First-principles data

Crystal & Space group & Theory & Density of states at the Fermi level [per eV per atom] \\
\hline
Sc3PtN & Pm-3m & DFT-r2SCAN & 0.60 \\
Ru$_{5}$AuGa$_{6}$ & Immm, #71 & DFT-r2SCAN & 0.28 \\